First-principles data

## hexagonal ZnPtTa [P-62m]
DFT-r2SCAN results
unscreened plasma energy of free electrons: 3.48 eV
least unscreened plasma energy over polarisations: 1.85 eV
lowest plasmon: 15.32 eV
sunlight absorbed by an opaque piece: 43 %
daylight through a 10 nm film: 16 %
width of hyperbolic range: 0.00 eV

## Sr2Pd2In [C2/c]
DFT-r2SCAN results
unscreened plasma energy of free electrons: 2.63 eV
least unscreened plasma energy over polarisations: 2.03 eV
lowest plasmon: 6.85 eV
plasmonic quality −ε1/ε2 at 633 nm: 0.55
sunlight absorbed by an opaque piece: 39 %
daylight through a 10 nm film: 40 %

## tetragonal PdW4V5 [P4/mmm]
DFT-r2SCAN results
unscreened plasma energy of free electrons: 4.62 eV
least unscreened plasma energy over polarisations: 3.53 eV
lowest plasmon: 23.31 eV
plasmonic quality −ε1/ε2 at 633 nm: 0.29
sunlight absorbed by an opaque piece: 35 %
daylight through a 10 nm film: 20 %

## monoclinic Pd2Rh2Ti3 [C2/m]
DFT-r2SCAN results
unscreened plasma energy of free electrons: 2.82 eV
least unscreened plasma energy over polarisations: 2.56 eV
lowest plasmon: 11.39 eV
sunlight absorbed by an opaque piece: 42 %
daylight through a 10 nm film: 17 %
width of hyperbolic range: 0.00 eV

## tetragonal RuFeSrGe2 [I-4m2]
DFT-r2SCAN results
unscreened plasma energy of free electrons: 3.33 eV
least unscreened plasma energy over polarisations: 3.12 eV
lowest plasmon: 15.35 eV
sunlight absorbed by an opaque piece: 51 %
daylight through a 10 nm film: 26 %
width of hyperbolic range: 0.00 eV

## YPo [Fm-3m]
r2SCAN+rVV10 results
unscreened plasma energy of free electrons: 5.38 eV
lowest plasmon: 13.11 eV
plasmonic quality −ε1/ε2 at 633 nm: 0.36
sunlight absorbed by an opaque piece: 48 %
daylight through a 10 nm film: 75 %
mean interband ε2 from 800 to 2500 nm: 4.8

## Sr2Au3P [Fmmm]
DFT-r2SCAN results
unscreened plasma energy of free electrons: 3.22 eV
least unscreened plasma energy over polarisations: 1.27 eV
lowest plasmon: 9.56 eV
plasmonic quality −ε1/ε2 at 633 nm: 0.07
sunlight absorbed by an opaque piece: 51 %
daylight through a 10 nm film: 37 %

## orthorhombic InZnHfMg [Pmmm]
DFT-r2SCAN results
unscreened plasma energy of free electrons: 4.75 eV
least unscreened plasma energy over polarisations: 4.58 eV
lowest plasmon: 13.28 eV
sunlight absorbed by an opaque piece: 45 %
daylight through a 10 nm film: 23 %
width of hyperbolic range: 0.00 eV

## orthorhombic Ga4AgIrY2 [Amm2]
DFT-r2SCAN results
unscreened plasma energy of free electrons: 3.80 eV
least unscreened plasma energy over polarisations: 3.10 eV
lowest plasmon: 14.32 eV
sunlight absorbed by an opaque piece: 46 %
daylight through a 10 nm film: 26 %
width of hyperbolic range: 0.00 eV

## orthorhombic Ag5Mg7Y [Imm2]
DFT-r2SCAN results
unscreened plasma energy of free electrons: 4.35 eV
least unscreened plasma energy over polarisations: 4.27 eV
lowest plasmon: 9.27 eV
plasmonic quality −ε1/ε2 at 633 nm: 1.5
sunlight absorbed by an opaque piece: 23 %
daylight through a 10 nm film: 39 %

## tetragonal SnV7 [I4/mmm]
DFT-r2SCAN results
unscreened plasma energy of free electrons: 3.04 eV
lowest plasmon: 18.32 eV
sunlight absorbed by an opaque piece: 42 %
daylight through a 10 nm film: 20 %
mean interband ε2 from 800 to 2500 nm: 44

## ZrTi2SnC [P4/mmm]
DFT-r2SCAN results
unscreened plasma energy of free electrons: 1.94 eV
lowest plasmon: 17.24 eV
sunlight absorbed by an opaque piece: 49 %
daylight through a 10 nm film: 23 %
mean interband ε2 from 800 to 2500 nm: 31

## Sc4PdAgZn2 [R-3m]
DFT-r2SCAN results
unscreened plasma energy of free electrons: 4.79 eV
least unscreened plasma energy over polarisations: 4.68 eV
lowest plasmon: 12.69 eV
plasmonic quality −ε1/ε2 at 633 nm: 0.18
sunlight absorbed by an opaque piece: 44 %
daylight through a 10 nm film: 46 %

## monoclinic SnAgPd4 [C2/m]
DFT-r2SCAN results
unscreened plasma energy of free electrons: 6.01 eV
least unscreened plasma energy over polarisations: 5.40 eV
plasmonic quality −ε1/ε2 at 633 nm: 0.57
sunlight absorbed by an opaque piece: 34 %
daylight through a 10 nm film: 32 %
width of hyperbolic range: 0.00 eV

## tetragonal Pd2HfY [P4/mmm]
DFT-r2SCAN results
unscreened plasma energy of free electrons: 5.13 eV
least unscreened plasma energy over polarisations: 3.90 eV
lowest plasmon: 11.43 eV
plasmonic quality −ε1/ε2 at 633 nm: 0.52
sunlight absorbed by an opaque piece: 41 %
daylight through a 10 nm film: 47 %

## cubic AlCuNi2 [Fm-3m]
DFT-r2SCAN results
unscreened plasma energy of free electrons: 6.38 eV
lowest plasmon: 16.38 eV
plasmonic quality −ε1/ε2 at 633 nm: 0.48
sunlight absorbed by an opaque piece: 36 %
daylight through a 10 nm film: 33 %
mean interband ε2 from 800 to 2500 nm: 20

## TiNiRuPt [Pmmm]
DFT-r2SCAN results
unscreened plasma energy of free electrons: 4.71 eV
least unscreened plasma energy over polarisations: 4.04 eV
lowest plasmon: 22.46 eV
sunlight absorbed by an opaque piece: 36 %
daylight through a 10 nm film: 8 %
width of hyperbolic range: 0.00 eV

## La4Ir2S [C2/m]
DFT-r2SCAN results
unscreened plasma energy of free electrons: 2.04 eV
least unscreened plasma energy over polarisations: 1.22 eV
lowest plasmon: 11.58 eV
sunlight absorbed by an opaque piece: 56 %
daylight through a 10 nm film: 49 %
width of hyperbolic range: 0.00 eV

## cubic ZnPdMgSc [F-43m]
DFT-r2SCAN results
unscreened plasma energy of free electrons: 5.89 eV
lowest plasmon: 12.49 eV
plasmonic quality −ε1/ε2 at 633 nm: 1.0
sunlight absorbed by an opaque piece: 32 %
daylight through a 10 nm film: 50 %
mean interband ε2 from 800 to 2500 nm: 32

## Sc5Ni4Si6 [Immm]
DFT-r2SCAN results
unscreened plasma energy of free electrons: 2.05 eV
least unscreened plasma energy over polarisations: 1.29 eV
lowest plasmon: 17.42 eV
sunlight absorbed by an opaque piece: 49 %
daylight through a 10 nm film: 23 %
width of hyperbolic range: 0.00 eV

## monoclinic SnAgSe [P21/c]
r2SCAN+rVV10 results
unscreened plasma energy of free electrons: 3.07 eV
least unscreened plasma energy over polarisations: 1.39 eV
lowest plasmon: 14.32 eV
sunlight absorbed by an opaque piece: 56 %
daylight through a 10 nm film: 30 %
width of hyperbolic range: 0.61 eV

## LaNi2Ga2 [I4/mmm]
DFT-r2SCAN results
unscreened plasma energy of free electrons: 4.90 eV
least unscreened plasma energy over polarisations: 4.77 eV
lowest plasmon: 13.54 eV
plasmonic quality −ε1/ε2 at 633 nm: 0.32
sunlight absorbed by an opaque piece: 39 %
daylight through a 10 nm film: 38 %

## CaPtGa [Pnma]
DFT-r2SCAN results
unscreened plasma energy of free electrons: 4.37 eV
least unscreened plasma energy over polarisations: 3.43 eV
plasmonic quality −ε1/ε2 at 633 nm: 0.18
sunlight absorbed by an opaque piece: 39 %
daylight through a 10 nm film: 33 %
mean interband ε2 from 800 to 2500 nm: 31

## rhombohedral InZr2N [R-3m]
DFT-r2SCAN results
unscreened plasma energy of free electrons: 3.90 eV
least unscreened plasma energy over polarisations: 3.76 eV
lowest plasmon: 14.73 eV
sunlight absorbed by an opaque piece: 44 %
daylight through a 10 nm film: 21 %
width of hyperbolic range: 0.00 eV

## orthorhombic In4Ni4La3 [Immm]
DFT-r2SCAN results
unscreened plasma energy of free electrons: 3.24 eV
least unscreened plasma energy over polarisations: 2.52 eV
lowest plasmon: 12.31 eV
sunlight absorbed by an opaque piece: 41 %
daylight through a 10 nm film: 20 %
width of hyperbolic range: 0.00 eV

## hexagonal Ir2LaP [P6222]
DFT-r2SCAN results
unscreened plasma energy of free electrons: 2.25 eV
least unscreened plasma energy over polarisations: 1.76 eV
lowest plasmon: 14.44 eV
sunlight absorbed by an opaque piece: 49 %
daylight through a 10 nm film: 16 %
width of hyperbolic range: 0.00 eV

## orthorhombic Sn3Co2La7 [Cmmm]
DFT-r2SCAN results
unscreened plasma energy of free electrons: 2.33 eV
least unscreened plasma energy over polarisations: 1.01 eV
lowest plasmon: 11.90 eV
sunlight absorbed by an opaque piece: 45 %
daylight through a 10 nm film: 24 %
width of hyperbolic range: 0.00 eV

## tetragonal Sn4GaCu3Sr2 [P-4m2]
DFT-r2SCAN results
unscreened plasma energy of free electrons: 4.75 eV
least unscreened plasma energy over polarisations: 2.95 eV
lowest plasmon: 12.53 eV
sunlight absorbed by an opaque piece: 42 %
daylight through a 10 nm film: 26 %
width of hyperbolic range: 0.00 eV

## tetragonal GaTiRh2 [I4/mmm]
DFT-r2SCAN results
unscreened plasma energy of free electrons: 4.53 eV
least unscreened plasma energy over polarisations: 1.48 eV
lowest plasmon: 14.46 eV
sunlight absorbed by an opaque piece: 45 %
daylight through a 10 nm film: 18 %
width of hyperbolic range: 1.00 eV

## orthorhombic Zr4AsP2 [Cmcm]
DFT-r2SCAN results
unscreened plasma energy of free electrons: 2.72 eV
least unscreened plasma energy over polarisations: 2.34 eV
lowest plasmon: 18.34 eV
plasmonic quality −ε1/ε2 at 633 nm: 0.05
sunlight absorbed by an opaque piece: 45 %
daylight through a 10 nm film: 30 %

## orthorhombic Zn3CuCa [Cmcm]
DFT-r2SCAN results
unscreened plasma energy of free electrons: 5.09 eV
least unscreened plasma energy over polarisations: 4.80 eV
lowest plasmon: 12.18 eV
plasmonic quality −ε1/ε2 at 633 nm: 0.62
sunlight absorbed by an opaque piece: 29 %
daylight through a 10 nm film: 26 %

## orthorhombic Zn3CuRh2 [Cmmm]
DFT-r2SCAN results
unscreened plasma energy of free electrons: 4.81 eV
least unscreened plasma energy over polarisations: 4.45 eV
lowest plasmon: 14.36 eV
plasmonic quality −ε1/ε2 at 633 nm: 0.17
sunlight absorbed by an opaque piece: 41 %
daylight through a 10 nm film: 25 %